When perovskite SrTiO3 with 1 Y for Ti and 1 interstitial H in 4 formula units (lowest arrangement found, stress-free, space group P1, pseudocubic axes a ≤ b ≤ c) is calculated with LDA (remark: the same calculation in PBEsol on the r2SCAN+rVV10 structure missed its lab check), the optical dielectric constant along the a axis is 5.43, the ε^∞_bb is 4.99 and the clamped-ion dielectric constant in the c direction is 4.98.

When CH2NH(a) → CHNH(a) + H(a) on Al3Sc(111)-Al/Sc is calculated with harmonic transition-state theory on r2SCAN+rVV10//rev-vdW-DF2 (remark: the same calculation in rev-vdW-DF2 missed its lab check on barriers), the log10(k1/s⁻¹), forward step, T = 200 °C is 6.5, the log10(k1/s⁻¹), forward step, T = 300 °C is 7.6, the log10(k1/s⁻¹), forward step, T = 400 °C is 8.4, the log10 of the reverse rate coefficient in s⁻¹ per surface site at 300 °C, for unit coverages of the reacting species is 8.0 and the log₁₀ of the surface reaction probability per collision from the gas phase at 300 °C is 0.0.

We ran harmonic transition-state theory on RPBE//rev-vdW-DF2 on the reaction SiBr2Cl* → SiBrCl* + Br* on Si-terminated tetragonal WSi2(112) and found that its log10(k1/s⁻¹), forward step, T = 200 °C is 7.6, its log10(k1/s⁻¹), forward step, T = 300 °C is 8.4, its log10(k1/s⁻¹), forward step, T = 400 °C is 9.0 and its log10 of the reverse rate coefficient in s⁻¹ per surface site at 300 °C, for unit coverages of the reacting species is 5.7.

We ran transition-state theory on rev-vdW-DF2//r2SCAN+rVV10 on bis(cyclopentadienyl)dimethylhafnium adsorbed on pristine Ru(0001) (1.01 nm² surface unit cell) (remark: this method missed its lab check on desorption) and found that its activation energy for molecular desorption from the Arrhenius equation at 250 °C is 1.60 eV, its log10 of the molecular desorption rate constant in s⁻¹ at 150 °C is -1.2, its log10 of the molecular desorption rate constant in s⁻¹ at 250 °C is 2.5, its log10 of the molecular desorption rate constant in s⁻¹ at 350 °C is 4.9 and its log10 of the molecular desorption rate constant in s⁻¹ at 450 °C is 6.7.

When the gas-phase dissociative ionization e⁻ + PHEt → PH + C2H5⁺ + 2 e⁻ is calculated with r2SCAN-D4//ωB97X-D3(BJ) (remark: not checked against measurements), the reaction threshold energy from thermochemistry at 0 K is 10.87 eV.

We ran ωB97M-V//ωB97X-D3(BJ) on the EI fragmentation SiCl2(NH3) + e⁻ → [NH3]⁺ + SiCl2 + 2e⁻ (gas phase) (remark: not checked against measurements) and found that its reaction threshold energy from thermochemistry at 0 K is 10.97 eV.

We ran r²SCAN on V_O-mediated Cl_O diffusion in ZrSiO4 [I4_1/amd, tetragonal] (path: the lowest for long-range travel, charge +3) (remark: not checked against measurements) and found that its diffusion barrier at -1.5% volume change under isotropic (hydrostatic) strain is 3.418 eV, its diffusion barrier at +1.5% volume change under isotropic (hydrostatic) strain is 3.277 eV, its migration energy at -2% biaxial strain in the (001) plane is 3.343 eV, its migration energy at +2% biaxial strain in the (001) plane is 3.285 eV, its migration energy at -1% strain under uniaxial stress along [100], most favorable orientation is 3.243 eV and its migration energy at +1% strain under uniaxial stress along [100], most favorable orientation is 3.230 eV.

We ran ωB97M-V//ωB97X-D3(BJ) on gaseous HfMe4 (name: tetramethylhafnium) (remark: not checked against measurements) and found that its VIE is 9.54 eV and its adiabatic IP is 8.79 eV.

We ran transition-state theory on rev-vdW-DF2//r2SCAN+rVV10 on the reaction [C5H7O2]* + Mo(NMe2)4 → NMe2* + [C5H7O2]Mo(NMe2)3 (Mo(NMe2)4 = tetrakis(dimethylamido)molybdenum) at a full inhibitor layer of acetylacetone (enol) (bound by Hacac + NH2* → C5H7O2* + NH3; 3.4 per nm²) on amorphous Si3N4 with 4.3×10¹⁴ cm⁻² NH2 and 4.3×10¹⁴ cm⁻² NH (in-plane cell area 1.16 nm², pressure of the gas 10 Pa) (remark: not checked against measurements; from a constrained structure, not a true saddle; its edge-sharing tetrahedra may be unusually reactive; one patch of a glass that a learned potential made; the slab has a lower form; with estimated vibrations) and found that its Arrhenius activation energy of the reaction from the adsorbed state at 250 °C is 5.53 eV, its log10 k_fwd (k_fwd in s⁻¹, adsorbed reactant) at 250 °C is -40.2 and its log10 of the reaction probability at 250 °C is -51.9.

When the reaction O-H* + CCTBA → O-Co2(CO)6(C6H10·H)* (CCTBA = dicobalt hexacarbonyl tert-butylacetylene) on a-SiO2 with a surface OH coverage of 4.1 per nm² (in-plane cell area 1.45 nm², pressure of the gas 10 Pa) is calculated with transition-state theory on optB88-vdW//r2SCAN+rVV10 (remark: r2SCAN+rVV10 missed its lab check on sticking probabilities; one patch of a glass that a learned potential made; the adsorbed and transition states count from slightly different forms of the surface; the product can fall back, so it assumes a further step that takes 1 s; the reference surface relaxed to a lower form; the slab has a lower form; with estimated vibrations), the common logarithm of the net per-site reaction rate in s⁻¹ at 150 °C, competition from other reactions ignored is -8.2, the common logarithm of the net per-site reaction rate in s⁻¹ at 250 °C, competition from other reactions ignored is -9.7, the common logarithm of the net per-site reaction rate in s⁻¹ at 350 °C, competition from other reactions ignored is -10.8 and the common logarithm of the net per-site reaction rate in s⁻¹ at 450 °C, competition from other reactions ignored is -11.5.

When the gas-phase dissociation TiCp2Me⁺ → TiCp2 + CH3⁺ is calculated with ωB97M-V//ωB97X-D3(BJ) (remark: not checked against measurements), the fragmentation energy at 0 K is 5.44 eV.

When a Zn atom (bonded to 4 O at 1.89 to 2.27 Å) in underdense amorphous InGaZnO4 of density 5.24 g/cm³ (quenched structure 7, no defects) is calculated with LAK on r2SCAN geometries (remark: such values missed their lab check; a learned potential made the glass), the C_Q(⁶⁷Zn) is 36.8 MHz.

When SnO2 (P42/mnm) with W on 2.08% of the Sn sites (5.7×10²⁰ cm⁻³) (periodic array of neutral dopants, at the undoped r2SCAN lattice, no spin-orbit coupling) is calculated with r²SCAN (remark: not checked against measurements; one dopant per cell can't show mixed charge states), the number of delocalised electrons contributed per dopant is 1.

We ran r²SCAN on (111) cleavage with H occupying interstitial sites on the fracture plane in Al [Fm-3m, cubic] (Γ_H = 4.84 nm⁻² (1 per 3 primitive 2D cells), cell charge q = 0, cut between atomic planes spaced by 2.30 Å, post-cleavage state with H on the geometry-optimized surface) and found that its net Bader charge of hydrogen is -0.96 e, its shortest H-Al interatomic distance is 1.909 Å and its H height above the topmost host atom is 0.92 Å.

When the gas-phase reaction TaCl2(NMe2)3 → TaCl(NMe2)3 + Cl is calculated with a collision-limit estimate on r2SCAN-D4//PBE0-D3(BJ) (remark: not checked against measurements), the log₁₀ of the upper-bound high-pressure-limit rate coefficient in s⁻¹ at 200 °C is -28.4, the log₁₀ of the upper-bound high-pressure-limit rate coefficient in s⁻¹ at 300 °C is -20.5 and the log₁₀ of the upper-bound high-pressure-limit rate coefficient in s⁻¹ at 400 °C is -14.9.

When a Ga atom (bonded to 4 O; 3.38 Å from the defect) at interstitial H (charge +1; as a hydroxyl; nearest metals Ga at 2.4 Å, Zn at 2.5 Å, Ga at 2.9 Å, In at 3.0 Å and In at 3.0 Å) in amorphous In-Ga-Zn oxide (In:Ga:Zn = 1:3:2) is calculated with HSE06 on r2SCAN geometries (remark: such values missed their lab check; a learned potential made the glass), the ⁷¹Ga quadrupolar coupling constant C_Q is -13.0 MHz.